* TiBr/C49-TiSi₂(021) (Si-terminated, a < c < b): r2SCAN+rVV10//rev-vdW-DF2 (remark: the same calculation in rev-vdW-DF2 missed its lab check) formation energy E_f with respect to solid titanium and gaseous HBr and H₂ -2.92 eV
* bare W(110) surface, reaction Hf(NMe2)4 → C8H23HfN4* + H* (by C-H scission; Hf(NMe2)4 = tetrakis(dimethylamido)hafnium) at a full inhibitor layer of butanethiol (bound by BuSH → C4H9* + S* + ½ H2; 2.7 per nm²), less one molecule per cell,, 1.48 nm² supercell, gas pressure 10 Pa: transition-state theory on r2SCAN+rVV10 (remark: not checked against measurements; an unconfirmed saddle; with estimated vibrations) Arrhenius Ea of the reaction from the adsorbed state at 250 °C 0.55 eV, lg(A/s⁻¹) for the forward reaction of the adsorbed reactant, T = 250 °C 13.1, base-10 logarithm of the unimolecular rate constant from the adsorbed state in s⁻¹ at 250 °C 7.8, common logarithm of the rate coefficient for the reverse process (per second) at 250 °C 5.3, log10 of the reactive uptake coefficient at 250 °C -3.9
* ZnO in the wurtzite structure, (0001)-oriented film, -1% biaxial strain: LDA (remark: not checked against measurements) k_t² 6.0 %
* two-atom system of uncharged Ca and Cs in free space, lowest-energy state found, zero impact parameter, as a function of c.m. collision energy: scalar-relativistic LDA (remark: not checked against measurements) r_min at 1 eV 2.752 Å, r_min at 3 eV 2.294 Å, r_min at 10 eV 1.884 Å, r_min at 30 eV 1.538 Å, r_min at 100 eV 1.175 Å, r_min at 300 eV 0.878 Å
* amorphous InGaZnO₄ (a-InGaZnO₄), Ga atom (bonded to 4 O; 3.97 Å from the defect) at interstitial H (charge +1; as a hydroxyl; nearest metals Zn at 2.2 Å, Zn at 2.4 Å, Zn at 2.7 Å, In at 2.7 Å and In at 2.9 Å): r2SCAN (remark: not checked against measurements; a learned potential made the glass; without the cell's charged background, about 0.2 eV higher per unit of positive charge; with the core hole its sign may differ) Ga 1s BE shift (initial state only) vs. mean Ga BE of the defect-free film -0.03 eV, initial-state Ga 1s core-level binding energy shift relative to the same atom in the defect-free structure 0.04 eV
* the gas-phase reaction [Ti(NCO)4]2 → 2 Ti(NCO)4: a collision-limit estimate on ωB97M-V//PBE0-D3(BJ) (remark: not checked against measurements; at the collision or kT/h limit) log10 of the upper-bound first-order rate constant (s⁻¹) in the high-pressure limit at 200 °C 13.0, log10 of the upper-bound first-order rate constant (s⁻¹) in the high-pressure limit at 300 °C 13.1
* In-Ga-Zn oxide (amorphous, 2:1:2 metal atomic ratio), O atom (bonded to 2 In, 1 Ga and 1 Zn; 3.04 Å from the defect) at interstitial H (charge -1; as a hydroxyl; nearest metals Zn at 2.4 Å, In at 2.5 Å, Zn at 2.7 Å, Zn at 2.7 Å and In at 2.9 Å): LAK on r2SCAN geometries (remark: such values missed their lab check; a learned potential made the glass; metals trap two of the electrons, and in HSE06 such forms are almost never as stable as charge +1; includes a lasting rearrangement of the glass) C_Q(¹⁷O) -1.80 MHz
* Ru(cyclo-CH₂CHCHCHCHCH)(CO)₃* → Ru(CO)₃* + cyclo-CH₂CHCHCHCHCH* on Ru(101̄5): RPBE//rev-vdW-DF2 activation energy (Ea) relative to the adsorbed reactant state 0.21 eV
* Ti(NMe2)4 adsorbed on bare Ni(111), molecular adsorption, coverage 1.20 nm⁻²: vdW-DF2 (remark: the same calculation in r2SCAN+rVV10 missed its lab check) E_slab+ads − E_slab − E_ads,free -0.94 eV
* hydrogen-covered silicon (001)-2×1 surface containing nonrebonded SB steps, reaction H* + H* → H2(g) (recombinative desorption) at two neighbouring atoms of a step's edge (Si-H and Si-H), surface cell area 4.73 nm²: rev-vdW-DF2//r2SCAN+rVV10 (remark: not checked against measurements) net reaction energy to the desorbed, separated products 2.25 eV
* gas-phase reaction SiH2(NEt2)2 + HF → SiHF(NEt2)2 + H2: PBE0-D3(BJ) 298 K reaction enthalpy -139.4 kJ mol⁻¹, reaction entropy at 298 K and 1 bar -31 J/(mol K)
* OH adsorption on Si-terminated MnP-type RhSi(011), axes ordered b < a < c: optB88-vdW//rev-vdW-DF2 (remark: the same calculation in rev-vdW-DF2 missed its lab check) formation energy ΔEf with respect to gaseous H₂O and H₂ -1.30 eV
* gaseous MnI(CO), name: carbonyliodomanganese: ωB97M-V//ωB97X-D3(BJ) (remark: spin-contaminated) manganese 3d content of the orbital containing the added electron in the relaxed negative ion 42 %, carbon 2p content of the orbital containing the added electron in the relaxed negative ion 32 %, oxygen 2p content of the orbital containing the added electron in the relaxed negative ion 20 %, fraction of the relaxed anion's excess-electron orbital outside the occupied free-atom shells 5 %, root-mean-square radius of the excess electron's orbital at the optimized anion geometry 1.6 Å
* reaction Ru(C6H6)(chd)(g) → Ru(s) + 17/2 C(s) + 7/2 CH4(g), chd: 1,3-cyclohexadiene: rev-vdW-DF2 (remark: this method missed its lab check, putting depositions too far uphill) electronic energy change of the reaction, ΔE -5.39 eV, ΔG_rxn (200 °C, each gas at 1 bar) -7.00 eV, ΔG_rxn (300 °C, each gas at 1 bar) -7.30 eV, ΔG_rxn (400 °C, each gas at 1 bar) -7.58 eV
* cobalt disilicide (Fm3̄m, cubic), freestanding 1.13-nm-thick (110)-oriented thin film, 6 atomic layers thick, top surface covered by an ordered oxygen overlayer at 5 atoms nm⁻², T = 300 K, current ∥ [11̄0]: r2SCAN (remark: not checked against measurements) ballistic electrical conductance per unit transverse length 8.49 G₀/nm, Sharvin conductance per unit area 0.584 ×10¹⁵ S/m², ballistic conductance per unit area relative to bulk 0.731, σ/σ_bulk (same constant τ) 0.505, ballistic conductance normalised by that of the bare film for the same transport direction 0.899
* disilicon dinitride oxide (Cmc2₁, orthorhombic), Asᵢ center: r2SCAN r_min(As–N), charge state q = +3 2.12 Å, r_min(As–O), charge state q = +2 2.10 Å, r_min(As–O), charge state q = +1 2.21 Å, r_min(As–O), charge state q = 0 2.11 Å, r_min(As–O), charge state q = -1 2.15 Å, r_min(As–Si), charge state q = -3 2.21 Å
* H-decorated O vacancy near the interface of amorphous HfO₂ on amorphous InGaZnO₄, d_int = 1.1 Å (in a-HfO₂, from interface #1): HSE06 (remark: one site in one model; the passivant doesn't stay bonded at the defect) total spin magnetic moment (q = +3) 0.00 μB, distance from the H atom to its nearest bonded neighbor, O, in the +3 charge state 0.999 Å, IAO atomic charge of H for the defect in charge state +3 0.37 e
* Al3Sc (Pm-3m), free-standing 1.88 nm thick (110) film, 13 atomic layers, both faces Al-terminated: r2SCAN g(EF), electronic density of states per atom at the Fermi level 0.414 states/(eV atom)
* Ru self-diffusion along the coincidence interface of Ru(0001) with TiN(001), coincidence-site match of 16:11 surface cells, θ = 4.3°, TiN strain 3.1%, -0.2%: r2SCAN (remark: this method missed its lab check; an idealized interface) Q ∥ [21̄1̄0] (incl. any defect formation) 2.48 eV, Q ∥ [011̄0] (incl. any defect formation) 2.48 eV, minimum activation energy over directions, referenced to bulk diffusion -2.79 eV
* c-boron nitride, Sb_B center, defect charge +1, spin moment 1 μB, phonon-electron scattering not included: r2SCAN + T-matrix and Boltzmann transport (remark: this method missed its lab check on dopants that give free carriers; the defect's scattering is probably a little low; leaves out scattering by the defect's spin or reorientation) defect concentration for a 10% reduction in lattice thermal conductivity at 300 K 2.3e+18 cm^-3, defect concentration for a 50% reduction in lattice thermal conductivity at 300 K 3.9e+19 cm^-3
* 4-layer stack of H-MoTe2 in AbA BcB AbA BcB stacking, stacking listed bottom to top, anions in uppercase, symmetric dual-gate doping, electronic temperature 300 K, fixed atomic positions: rev-vdW-DF2 (remark: not checked against measurements) carrier fraction in layer 1 (counted from the bottom) at 3×10¹³ cm⁻² hole doping 0.23, carrier fraction in layer 2 (counted from the bottom) at 3×10¹³ cm⁻² hole doping 0.27, carrier fraction in layer 3 (counted from the bottom) at 3×10¹³ cm⁻² hole doping 0.16, carrier fraction in layer 4 (counted from the bottom) at 3×10¹³ cm⁻² hole doping 0.33, carrier fraction in layer 1 (counted from the bottom) at 1×10¹³ cm⁻² hole doping 0.15, carrier fraction in layer 2 (counted from the bottom) at 1×10¹³ cm⁻² hole doping 0.36
* gaseous SbEt⁻, anion of: ethylantimony: ωB97M-V//ωB97X-D3(BJ) lowest-energy spin multiplicity 2
* gadolinium and germanium co-doped monoclinic HfO₂ (P21/c) on 12.5% and 6.25% of cation sites respectively, with 3.12% of O sites vacant for charge compensation, zero pressure, one Hf₂₆Gd₄Ge₂O₆₂ SQS: r2SCAN+rVV10 (remark: not checked against measurements; a more distorted form of the stress-free monoclinic phase is lower) energy relative to the polar o-phase (Pca2_1) 1.6 meV per formula unit
* gaseous Ir(OMe)⁺, quartet, cation of: methoxoiridium: ωB97X-D3(BJ) distance between Ir and O 1.819 Å
* amorphous SiO2, reaction Si-O + NH3 → Si-NH2 + H-O of one molecule with one Si-O bond, at one 1.63 Å bond picked for a low transition state, with the attacked Si bonded to 4 O, and the leaving O to 2 Si at an angle of 143° to the bond: r2SCAN on r2SCAN+rVV10 geometries (remark: barely checked against measurements; a learned potential made the glass; other bonds change too; probably about 0.2 eV too low, to judge by coupled cluster on molecules; includes the molecule's move from another atom, where it may react more easily) transition-state energy above the molecule's lowest state beside the bond 0.99 eV
* solution-phase equilibrium [Ce(C₂HO₄)(H₂O)₇]²⁺ ⇌ [Ce(C₂O₄)(H₂O)₆]⁺ + H⁺ + H₂O (solvent: water), ligand, in any protonation state: oxalate: ωB97M-V/C-PCM//B3LYP-D4 with no outer waters and a literature proton hydration energy (remark: the same calculation in ωB97M-V/SMD missed its lab check) acid ionization constant (pK_a) at 25 °C -1.6
* pristine Cu(100), ordered monolayer of the carboxylic acid C19H38O2 (R-COOH → RCOO* + ½ H2, R = octadecyl), surface density 3.94 molecules per nm², 1 in each cell: optB88-vdW on rev-vdW-DF2 geometries (remark: not checked against measurements) average reaction energy per adsorbate (uncoated surface and gas as reference, negative = favourable) -3.16 eV
* bare Mo(110) versus β-Si3N4(0001) with 6.0 Cl and 6.0 NH per nm², initial uptake of Mo(CO)6 with no inhibitor, precursor supplied at 10 Pa: transition-state theory on rev-vdW-DF2//r2SCAN+rVV10 (no better than guessing on published processes) (remark: this method missed its lab check on sticking probabilities; first steps on ideal surfaces, not a film's selectivity; this approach missed its lab check on selectivity; uptake on Mo(110) may be too high) log10 of the uptake rate on Mo(110) over that on chlorinated Si3N4 (150 °C) 19.2, log10 of the uptake rate on Mo(110) over that on chlorinated Si3N4 (250 °C) 16.1, log10 of the uptake rate on Mo(110) over that on chlorinated Si3N4 (350 °C) 14.0
* the gas-phase ion-pair formation e⁻ + SnMe3(SiH3) → SnMe3⁺ + SiH3⁻ + e⁻: CCSD(T)//ωB97X-D3(BJ) (remark: not checked against measurements) thermodynamic threshold (T = 0 K) 7.87 eV
* the reaction CH3NH* → CH3* + NH* on Co(0001): harmonic transition-state theory on optB88-vdW//rev-vdW-DF2 (remark: the same calculation in rev-vdW-DF2 missed its lab check on barriers) lg(k_fwd/s⁻¹) at 200 °C 1.2, lg(k_fwd/s⁻¹) at 300 °C 3.3, lg(k_fwd/s⁻¹) at 400 °C 4.8, log10 of the reverse rate coefficient in s⁻¹ per surface site at 300 °C, for unit coverages of the reacting species -2.1
* cyclo[CCCH₂CHCCCH₂CH]_ad → CCH₂CHCCCH₂CHC_ad on the (111) surface of Ir: RPBE//rev-vdW-DF2 activation energy (Ea) relative to the adsorbed reactant state 1.25 eV
* gas-phase reaction Rh(MeCp)(cod) + NH3 → Rh(NH2)(cod) + MeCpH, cod: 1,5-cyclooctadiene: transition-state theory on ωB97M(2)//PBE0-D3(BJ) (remark: not checked against measurements; the saddle lies below the separated products; the barrier from the reactants' complex may be much higher) log10 of the pseudo-first-order rate coefficient (s⁻¹) at 200 °C under 100 Pa of the co-reactant -17.1, log10 of the pseudo-first-order rate coefficient (s⁻¹) at 300 °C under 100 Pa of the co-reactant -13.0, log10 of the pseudo-first-order rate coefficient (s⁻¹) at 400 °C under 100 Pa of the co-reactant -10.7